Calculated properties

a free-standing (-111) film of 6 cation layers cut from monoclinic (P21/c) Hf0.5Zr0.5O2, Hf and Zr in alternate planes, 2×1 cell, bare, doped with 2 La for Hf and 1 O vacancy per 88 Å² cell, dopants in the second cation layer by LDA on r2SCAN+rVV10 geometries (remark: not checked against measurements) -> dopant solution energy (source: hexagonal La2O3, sink: monoclinic HfO2) 0.719 eV per La, change in E_vac(dopant side) − E_vac(far side) due to doping -0.15 eV
hydrogenated amorphous silicon, with 10% H (modelled as H12Si108), one Xe atom, at one cell's lowest site, centred 2.47 Å from the nearest atom of the undisturbed glass, closest contact Xe to H 2.77 Å by r2SCAN on r2SCAN+rVV10 geometries (remark: not checked against measurements; a learned potential made the glass) -> insertion energy (from the gas phase, negative when bound) 0.38 eV
amorphous In-Ga-Zn oxide (In:Ga:Zn = 1:4:1), O atom (neighbours Ga at 1.85 Å (which has 4 O), Ga at 1.95 Å (5 O), In at 2.10 Å (5 O); 2.66 Å from the defect) at an O vacancy (charge 0; the missing O was bonded to 3 In and 1 Ga; nearest metals Ga at 1.6 Å, In at 1.8 Å, In at 2.6 Å, In at 2.7 Å and Ga at 3.2 Å), 1 eV broadening, energy scale calibrated to ZnO's measured peak by LAK with a full core hole on r2SCAN geometries (remark: not checked against measurements; a learned potential made the glass) -> cross section at the 1st of 3 maxima in the O K-edge NEXAFS spectrum 1.01 Mb, σ_peak (O K-edge, 2nd of 3 peaks) 0.65 Mb, O K-edge NEXAFS cross section at the 3rd of 3 maxima 0.60 Mb
amorphous Zn2SiO4, reaction Zn-O + H2 → Zn-H + H-O of one molecule with one Zn-O bond, at one 2.01 Å bond picked for a low product, with the attacked Zn bonded to 5 O, and the leaving O to 1 Si and 2 Zn at angles of 95° and 140° to the bond, with the molecule beside it, before it reacts by r2SCAN+rVV10 (remark: a learned potential made the glass) -> Zn–O distance (attacked atom to leaving atom) 2.02 angstrom, Zn–H distance (attacked atom to the molecule's attacking atom) 2.78 angstrom, d(H_attacking–H_transferred) 0.76 angstrom, separation between the departing oxygen and the hydrogen being transferred 3.26 angstrom
reaction Hf(N(CH3)2)2(NH2)(Cp)* + H* → Hf(N(CH3)2)(NH2)(Cp)* + HN(CH3)2* on Hf/N-terminated HfN(100) by harmonic transition-state theory on rev-vdW-DF2 (remark: this method missed its lab check on barriers; a much lower path may exist) -> lg(k_f/s⁻¹) at 200 °C, site-normalised, unit coverages -7.1, lg(k_f/s⁻¹) at 300 °C, site-normalised, unit coverages -3.4, lg(k_f/s⁻¹) at 400 °C, site-normalised, unit coverages -0.9, log10 k_b (s⁻¹ per site, unit coverages) at 300 °C -2.1
amorphous In-Ga oxide (In:Ga = 1:2), O atom (bonded to 1 In and 2 Ga; 2.99 Å from the defect) at interstitial H (charge -1; as a hydroxyl; nearest metals Ga at 2.3 Å, Ga at 2.5 Å, In at 2.5 Å, Ga at 2.9 Å and In at 3.0 Å) by DFT-r2SCAN (remark: not checked against measurements; a learned potential made the glass; metals trap two of the electrons, and in HSE06 such forms are almost never as stable as charge +1; includes a lasting rearrangement of the glass; without the cell's charged background, about 0.2 eV higher per unit of positive charge; with the core hole its sign may differ) -> O 1s binding energy shift without final-state effects, relative to the O average in the defect-free film 0.34 eV, initial-state O 1s core-level binding energy shift relative to the same atom in the defect-free structure -0.10 eV
perovskite BaZrO3 with 1 Ba for Zr and 1 O vacancy in 8 formula units, lowest arrangement found, stress-free, space group P1, pseudocubic axes a ≤ b ≤ c by PBEsol on r2SCAN+rVV10 geometries (remark: this method missed its lab check) -> ε_∞,aa 4.82, high-frequency relative permittivity ε_∞ in the b direction 4.88, ε^∞_cc 4.89
bixbyite In2O3 in Ia-3, Mo on In's site next to Si on In's site, charge +2, spin 1, on the In site with 6 O at a mean 2.19 Å and the In site with 6 O at a mean 2.19 Å, about C1 symmetry, nucleus: In with 6 O at 2.11 to 2.35 Å, 3.42 Å from the atom with the most spin by DFT-HSE06 (remark: the isotropic part lacks core polarization) -> isotropic part of the ¹¹⁵In hyperfine interaction 76.2 MHz, anisotropic ¹¹⁵In hyperfine interaction constant b (A∥ = a + 2b) 1.63 MHz
elementary step *H2O2 → 2 *OH on Ir(111) in the presence of 2.9 preadsorbed PF3 species per nm², 1.03 nm² cell by r2SCAN+rVV10//rev-vdW-DF2 (remark: the same calculation in rev-vdW-DF2 missed its lab check on clean surfaces' barriers) -> reaction barrier measured from the adsorbed reactant 0.12 eV, reverse activation barrier from the separately adsorbed products 2.75 eV, ΔE_TS relative to the clean surface (gas-phase reference for both) 0.00 eV
SiCH3 adsorbed on the CH3-precovered Si-terminated NiSi2(111) surface (5.2 CH3/nm²), 1.15 nm² cell by r2SCAN+rVV10//rev-vdW-DF2 (remark: the same calculation in rev-vdW-DF2 missed its lab check on clean surfaces) -> formation energy referenced to gas-phase CH4, SiH4 and H2 0.19 eV, E_ads − E_ads(clean surface), positive if weaker 0.06 eV
SiO2(101) (α-cristobalite, 4.9 single silanols/nm²), band of the scissor of CH2 bonded to two C (one mode per cell) at the reacting site after the step O-H* + SiMe3(NC4H8) → O-SiMe2(NC4H8)* + CH4, 1.6 nm² cell by DFT-PBEsol (remark: such values missed their lab check in r2SCAN+rVV10; the product may have lower forms) -> band position (harmonic approximation) 1412 cm⁻¹
the gas-phase protolysis SiH(CH3)3 + CH3SH → SiH(CH3)2(SCH3) + CH4 by PW6B95-D3(BJ)//ωB97X-D3(BJ) -> molar reaction enthalpy Δ_rH at T = 298 K -66.2 kJ/mol
freestanding (001)-oriented monoclinic ZrO2 (P21/c) thin film with a thickness of 6 cation layers, 2×1 cell, bare, doped with 1 Sn for Zr per 54 Å² cell, dopants in the outermost cation layer by r2SCAN on r2SCAN+rVV10 geometries (remark: not checked against measurements) -> solution energy (taking up rutile SnO2 and giving off monoclinic ZrO2) 0.230 eV per Sn, change in E_vac(dopant side) − E_vac(far side) due to doping 0.27 eV
reaction Al(MeCp)Cl* → AlCl* + (MeCp)* on Al-terminated D023-ZrAl3(110) by optB88-vdW//rev-vdW-DF2 (remark: the same calculation in rev-vdW-DF2 missed its lab check) -> reaction barrier measured from the adsorbed reactant 0.44 eV
amorphous In-Ga-Zn oxide (In:Ga:Zn = 3:1:2), O atom (bonded to 3 In and 2 Zn; 3.95 Å from the defect) at an O vacancy holding two H (charge 0; as two H on metals; the missing O was bonded to 1 In and 2 Zn; nearest metals Zn at 2.0 Å, In at 2.0 Å, Zn at 2.3 Å, In at 3.2 Å and Ga at 3.5 Å) by HSE06 on r2SCAN geometries (remark: such values missed their lab check; a learned potential made the glass; the sign means little, as η is near 1) -> C_Q(¹⁷O) -2.48 MHz
gas-phase dissociative ionization e⁻ + PdMe2(PMe3) → PdMe(PMe3) + CH3⁺ + 2 e⁻ by B2GP-PLYP-D3(BJ)//ωB97X-D3(BJ) (remark: not checked against measurements) -> thermodynamic energy threshold E_thr at 0 K 11.93 eV